DFT results

With r2SCAN meta-GGA, we obtain for ordered Mg0.75Zn0.25O (space group Cmmm) a magnetic moment per atom of 0.00 μB/atom.
With GGA-PBEsol, we obtain for AcGaO3 (space group Cm) a magnetic moment per atom of 0.00 μB/atom.
With r2SCAN meta-GGA, we obtain for GePdS (space group P2_13) a magnetic moment per atom of 0.00 μB/atom.
With r2SCAN meta-GGA, we obtain for ScGeB (space group Cmcm) a magnetic moment per atom of 0.00 μB/atom.
Calculations on Ca3In2N3 (space group I4/mmm) with r²SCAN+rVV10 (remark: the magnetic order is undecided) yield a magnetic moment per atom of 0.07 μB/atom.
Calculations on MoSeTe3W (space group Pm) with HSE06 hybrid DFT yield a magnetic moment per atom of 0.00 μB/atom.
With r2SCAN meta-GGA, we obtain for Cl2I2La3O12Y (space group P1) a magnetic moment per atom of 0.00 μB/atom.
Calculations on Se2Sn (space group I-42d) with r²SCAN+rVV10 yield a magnetic moment per atom of 0.00 μB/atom.
With r2SCAN meta-GGA, we obtain for CsO8RbRe2 (space group I-4) a magnetic moment per atom of 0.00 μB/atom.
With r²SCAN+U, we obtain for F5Li5OV (space group P4/mmm) a magnetic moment per atom of 0.00 μB/atom.
With r²SCAN+rVV10, we obtain for InGaS2 (space group Cm) a magnetic moment per atom of 0.00 μB/atom.
Calculations on IOSc (space group Pmmn) with r²SCAN+D4 yield a magnetic moment per atom of 0.00 μB/atom.
With r2SCAN meta-GGA, we obtain for Ca2F5OY (space group Imm2) a magnetic moment per atom of 0.00 μB/atom.
Calculations on BaF5IPb2 (space group P4/nmm) with r2SCAN meta-GGA yield a magnetic moment per atom of 0.00 μB/atom.
With r²SCAN+rVV10, we obtain for P2S6Zr (space group P4_2/m) a magnetic moment per atom of 0.00 μB/atom.
With r²SCAN+rVV10, we obtain for Be2Cs2O3 (space group P2_1/c) a magnetic moment per atom of 0.00 μB/atom.
With r2SCAN meta-GGA, we obtain for MgHgIn (space group Imm2) a magnetic moment per atom of 0.00 μB/atom.
Calculations on NaB3O5 (space group Pnma) with r²SCAN+rVV10 yield a magnetic moment per atom of 0.00 μB/atom.
With r2SCAN meta-GGA, we obtain for Cd2LaO6Sb (space group P4_2/n) a magnetic moment per atom of 0.00 μB/atom.
With r2SCAN meta-GGA, we obtain for PaSbTc2 (space group Fm-3m) a magnetic moment per atom of 0.00 μB/atom.
With r²SCAN+D4, we obtain for AsLaPt (space group F-43m) a magnetic moment per atom of 0.00 μB/atom.
With r²SCAN+rVV10, we obtain for Cl3HSTl4 (space group R3m) a magnetic moment per atom of 0.00 μB/atom.
Calculations on Sn2Sr (space group Imma) with r2SCAN meta-GGA yield a magnetic moment per atom of 0.00 μB/atom.
Calculations on Fe8MgZr3 (space group R3m) with r2SCAN meta-GGA yield a magnetic moment per atom of 1.20 μB/atom.